{"compound": "Se₃S", "space_group": "Im3̄m", "method": "PW91", "remark": "doubtful: it includes the strain energy of another functional's geometry", "energy of mixing from S and Se in the Pm-3m structure [meV/atom]": 9.812}
{"compound": "SeS₃", "space_group": "Im3̄m", "method": "AM05", "remark": "doubtful: the cell and its end members may not have kept one structure", "energy of mixing from S and Se in the Pm-3m structure [meV/atom]": 15.45}